Computed values

Q: What does r2SCAN on r2SCAN+rVV10 geometries give for an O atom (in Cl2HMoO2; bonded to Mo) of the adsorbed product of the step O-MoOCl3* + H2O → O-MoOCl2(OH)* + HCl (earlier: MoOCl4 binds at O-H and loses Cl as HCl) on hydroxylated α-cristobalite SiO<sub>2</sub>(101) (single silanols, 4.9 OH/nm²) (surface concentration Γ = 0.61 nm⁻²) (remark: the product may have lower forms)?
A: The Bader atomic charge q(O) in the electronic ground state is -0.68 e, the final-state Bader charge of O, including the core-hole charge is -0.45 e and the core-hole-induced increase in the adsorbate's Bader electron count (overestimates CT) is 0.26.

Task: estimate the r2SCAN+rVV10 on rev-vdW-DF2 geometries result for an ordered monolayer of the aminosilane C22H49NSi (O-H* + R-SiMe2(NMe2) → O-SiMe2R* + HNMe2, R = octadecyl) on hydroxylated α-Al2O3(0001), with 15.3 bridging OH per nm² (2.56 molecules per nm², 2 per cell) (remark: not checked against measurements).
Answer: grafting energy per molecule from the vapour onto the ungrafted surface (favourable when negative) -1.63 eV

Task: estimate the rev-vdW-DF2 result for an ordered monolayer of the phosphonic acid C12H27O3P (R-PO(OH)2 → RPO3* + H2, R = dodecyl) on adsorbate-free Ru(0001) surface (4.54 × 10¹⁴ molecules/cm², 2 per cell) (remark: this kind of calculation missed its lab check; such tilts were far too large).
Answer: average inclination of the tails to the substrate normal 36.5 degrees

Q: What does r2SCAN+rVV10 give for hexagonal 4H-CaTiO<sub>3</sub> (fully optimized at 0 GPa, P31c space group) (remark: not checked against measurements; the 4H hexagonal cell's phonons weren't tested)?
A: The average Ca–ligand bond length is 2.367 Å, the effective number of nearest neighbors around Ca is 5.8, the average Ti–ligand bond length is 1.938 Å and the effective number of nearest neighbors around Ti is 5.4.

Task: estimate the ωB97M-V//ωB97X-D3(BJ) result for the gas-phase dissociation SiMe3(SH)⁺ → SiMe2(SH) + CH3⁺ (remark: not checked against measurements).
Answer: dissociation energy (T = 0 K) 4.70 eV

Q: What does transition-state theory on HSE06-D3(BJ)//r2SCAN+rVV10 give for the reaction O-H* + Hf(NEtMe)4 → O-Hf(NEtMe)3* + HNEtMe (Hf(NEtMe)4 = tetrakis(ethylmethylamido)hafnium) at a full inhibitor layer of bis(dimethylamino)dimethylsilane (bound by SiMe2(NMe2)2 + H* → SiC4H12N* + C2H7N; 1.7 per nm²), less one molecule per cell, on amorphous HfO2 with 6.7 OH per nm² (1.19 nm² cell, gas at 10 Pa) (remark: not checked against measurements; crowded by its periodic images; one patch of a glass that a learned potential made; other bonds change too; with estimated vibrations)?
A: The Arrhenius E<sub>a</sub> of the reaction from the adsorbed state at 250 °C is 0.06 eV and the log10 of the rate constant from the adsorbed state in s⁻¹ at 250 °C is 8.8.

Q: What does LAK on r2SCAN geometries give for InAs (F-43m) with 6.25% of the In atoms replaced by Ge (1.1×10²¹ cm⁻³) (ordered neutral dopants, r2SCAN+rVV10 lattice parameters of the pristine host, spin-orbit coupling neglected) (remark: not checked against measurements; the sampled k-points may miss some valleys)?
A: The Fermi level relative to the conduction band minimum of the undoped host at the same electron concentration with a jellium background is 1.318 eV.

Q: What does transition-state theory on rev-vdW-DF2//r2SCAN+rVV10 give for the reaction AlCl3 → AlCl2* + Cl* at a full inhibitor layer of (dimethylamino)trimethylsilane (bound by SiMe3(NMe2) → SiC5H14N* + ½ H2; 2.0 per nm²) on W(110) (clean surface) (lateral cell area 1.48 nm², under 10 Pa of gas) (remark: not checked against measurements; from a constrained structure, not a true saddle; the inhibitors move aside, over an unknown barrier; the top may be a constrained point on the way into the layer; with estimated vibrations)?
A: The Arrhenius E<sub>a</sub> of the reaction from the adsorbed state at 250 °C is 0.67 eV, the log10 of the rate constant from the adsorbed state in s⁻¹ at 250 °C is 6.2 and the base-10 logarithm of the reactive sticking coefficient, 250 °C is -0.1.

Task: estimate the HSE06 result for the boron-vacancy pair (BGa–VGa) in α-GaN (charge -1, spin 1, about C1 symmetry, nucleus: B with 4 N at 1.60 to 1.66 Å, part of the defect, 1.6 Å from the atom with the most spin) (remark: in a test radical the isotropic part was over 25% off the all-electron value).
Answer: principal ¹¹B hyperfine coupling constant of smallest magnitude -8.70 MHz, middle ¹¹B hyperfine tensor eigenvalue (ordered by magnitude) -12.5 MHz, largest-magnitude principal value of the ¹¹B hyperfine tensor -13.3 MHz and core spin-polarisation contribution to the ¹¹B Fermi contact term 1.12 MHz

Q: What does B2GP-PLYP-D3(BJ)//ωB97X-D3(BJ) give for dissociative electron attachment to gas-phase SiH<sub>2</sub>(NH<sub>2</sub>) producing SiH<sub>2</sub>⁻ and NH<sub>2</sub> (remark: not checked against measurements)?
A: The thermochemical onset at 0 K is 2.47 eV.

Q: What does r2SCAN give for Rh on Zn's site in wurtzite ZnO (P63mc) (net spin 1 μB at charge +2 and 2 μB at charge +1) (remark: from an extrapolated curve; such barriers missed their lab check, and real ones can be far lower)?
A: The classical electron capture barrier at charge +2 from the configuration coordinate diagram is 0.03 eV, the Marcus activation energy for electron capture by the defect in charge state +2 is 0.05 eV and the E<sub>b</sub> (Marcus), hole capture, q = +1 is 0.13 eV.

Task: estimate the LAK on r2SCAN geometries result for an O atom (bonded to 2 Ga and 1 Zn; to 2 Ga and 2 Zn without the defect; 2.82 Å from the defect) at interstitial H (charge +1; as a hydroxyl; nearest metals Ga at 2.4 Å, Ga at 2.5 Å, Zn at 2.9 Å, Zn at 3.1 Å and Ga at 3.2 Å) in low-density amorphous structure of InGaZnO<sub>4</sub> at 5.24 grams per cubic centimetre (remark: such values missed their lab check; a learned potential made the glass; the sign means little, as η is near 1).
Answer: ¹⁷O QCC (C_Q) 3.60 MHz

Task: estimate the r2SCAN+rVV10 on rescaled rev-vdW-DF2 geometries result for Pt in place of one Si atom 0.6 Å below the Si-terminated hexagonal MoSi2(10-11) surface (remark: the same calculation in rev-vdW-DF2 missed its lab check on pure metals).
Answer: substitutional energy of Pt at the Si site (μ_Pt and μ_Si from the pure solids) 0.34 eV and impurity segregation energy, E(this site) − E(same site type 4.5 Å deep) -1.09 eV

Task: estimate the r2SCAN result for the sulfur-fluorine pair (S<sub>Si</sub>–F<sub>i</sub>) in c-Si (charge +1, C1 symmetry, atom: the defect's F, with 1 Si as neighbours).
Answer: on-site force constant along the stiffest axis (all other atoms fixed) 31.9 eV/Å², middle eigenvalue of the on-site force-constant matrix with all other atoms held fixed 1.01 eV/Å² and on-site force constant along the softest direction (all other atoms fixed) 0.73 eV/Å²

Task: estimate the B2GP-PLYP-D3(BJ)//ωB97X-D3(BJ) result for the gas-phase electron-impact dissociative ionization SnH<sub>2</sub>(SiH<sub>3</sub>) + e⁻ → H⁺ + SnH(SiH<sub>3</sub>) + 2e⁻ (remark: not checked against measurements).
Answer: thermochemical onset at 0 K 15.63 eV

Q: What does transition-state theory on r2SCAN+rVV10 give for the reaction BuCCH → C6H10* (in which the surface's Si-N bond parts; BuCCH = 1-hexyne) on non-crystalline Si<sub>3</sub>N<sub>4</sub> with 4.3 surface NH<sub>2</sub> and 4.3 surface NH per square nanometer (lateral cell area 1.16 nm², under 10 Pa of gas) (remark: this method missed its lab check on sticking probabilities; its edge-sharing tetrahedra may be unusually reactive; one patch of a glass that a learned potential made; the slab has a lower form; with estimated vibrations)?
A: The log10 of the net rate per site in s⁻¹ at 150 °C, ignoring competing reactions is -19.4, the log10 of the net rate per site in s⁻¹ at 250 °C, ignoring competing reactions is -15.9, the log10 of the net rate per site in s⁻¹ at 350 °C, ignoring competing reactions is -13.5 and the log10 of the net rate per site in s⁻¹ at 450 °C, ignoring competing reactions is -11.7.

Task: estimate the harmonic transition-state theory on r2SCAN+rVV10//rev-vdW-DF2 result for the reaction HCO* → CO* + H* on Rh(211) (remark: the same calculation in rev-vdW-DF2 missed its lab check on barriers; the slab's lower magnetic state isn't used).
Answer: log10 of the forward rate coefficient in s⁻¹ at 200 °C 13.0, log10 of the forward rate coefficient in s⁻¹ at 300 °C 13.1, log10 of the forward rate coefficient in s⁻¹ at 400 °C 13.1 and log10(k<sub>rev</sub>/s⁻¹) at 300 °C, per site at unit coverages 3.1

Q: What does r2SCAN give for a Zn atom (bonded to 4 O; 3.67 Å from the defect) at an O vacancy holding two H (charge +2; as one H on metal and a hydroxyl; the missing O was bonded to 3 In; nearest metals In at 2.0 Å, In at 2.2 Å, In at 2.2 Å, Ga at 3.0 Å and Zn at 3.1 Å) in amorphous In-Ga-Zn oxide (In:Ga:Zn = 4:2:3) (remark: such values missed their lab check; a learned potential made the glass)?
A: The ⁶⁷Zn C_Q is -31.0 MHz and the η<sub>Q</sub> is 0.66.

Q: What does ωB97M-V//ωB97X-D3(BJ) give for the gas-phase reaction WF6 + SiH3OSiOSiH3 → W(SiF(OSiH3)2)F5 (second reactant: a molecular model of a twofold Si, which is a silylene; surface modeled: silica) (remark: not checked against measurements)?
A: The ΔH‡(298 K) relative to separated reactants on the singlet surface is 4.4 kJ/mol.

Q: What does LAK on r2SCAN geometries give for an O atom (bonded to 1 In, 1 Ga and 2 Zn; 3.36 Å from the defect) at an O vacancy (charge +2; the missing O was bonded to 1 Ga and 2 Zn; nearest metals Zn at 2.4 Å, Zn at 2.5 Å, Ga at 3.0 Å, Zn at 3.6 Å and Zn at 3.6 Å) in amorphous In-Ga-Zn oxide (In:Ga:Zn = 1:1:2) (remark: such values missed their lab check; a learned potential made the glass)?
A: The ¹⁷O QCC (C_Q) is -3.06 MHz.

Q: What does ωB97M(2)//PBE0-D3(BJ) give for the gas-phase reaction ZnH(OEt) → ZnH2 + MeCHO (remark: not checked against measurements)?
A: The reaction enthalpy at 298 K is 107.0 kJ/mol.

Task: estimate the HISS result for oxygen-site arsenic (AsO) in beta-Ga<sub>2</sub>O<sub>3</sub> (O site with Ga coordination number 3 and average bond distance 1.91 Å, supercell moment 0 μB for charge +1, 1 μB for charge 0, metastable atomic arrangement for charge +1) (remark: a lower electronic state was found; one charge is never the lowest (negative U); one vibration describes it poorly; from an extrapolated curve; such values missed their lab check).
Answer: mean number of phonons emitted (Huang–Rhys factor) on relaxing in charge state 0 from the charge +1 geometry 58

Task: estimate the rev-vdW-DF2 result for the elementary step SiH<sub>2</sub>F* + * → SiH<sub>2</sub>* + F* on Mo(321) (remark: this method missed its lab check).
Answer: forward activation barrier from the adsorbed reactant 0.67 eV

Q: What does LC-ωPBE-D3(BJ)/SMD//B3LYP-D4 give for the cleavage of the In–N bond by HBr in water for the In(OH)<sub>2</sub>(H<sub>2</sub>O)-NH<sub>2</sub> cluster model of InN (3 additional explicit water molecules, 1 M preassociated etchant, incoming ligand binds to the metal first) (remark: this method missed its lab check; includes the metal's uptake of water; the metal may hold too few waters)?
A: The Gibbs free energy of the reactant complex relative to the separated reactants at 25 °C is -48.1 kJ/mol, the ΔG of TS1 for In-Br bond formation at 25 °C with respect to the separate reactants is -38.7 kJ/mol, the relative Gibbs energy ΔG of the intermediate (bond uncleaved, incoming non-water group bound to the metal, 25 °C, separated reactants as zero) is -65.7 kJ/mol, the relative free energy of TS2 at 25 °C (In-N cleavage, separated reactants taken as zero) is -21.9 kJ/mol and the G<sub>rel</sub> of the product complex (25 °C, reference: infinitely separated reactants) is -50.6 kJ/mol.